Sr2N2Cl (No. 15) by GGA-PBEsol -> mean Sr-site bond distance (CN = 5) 2.604 Å
SrTiO3 (No. 11) by r2SCAN meta-GGA -> mean Sr-site bond distance (CN = 5) 2.492 Å